Calculated properties

Q: What does HSE06, with the vacuum from r²SCAN+rVV10 give for the (001) surface of NbS3-I (space group P-1) (against: TiO2)?
A: The ionization energy (HSE06) is 5.33 eV and the EA (HSE06) is 4.24 eV.

Task: estimate the r²SCAN+U result for Ca1 Nd1 Ni1 O6 Ta1 (space group P2₁, no. 4).
Answer: lowest zone-center optical phonon frequency 84 cm^-1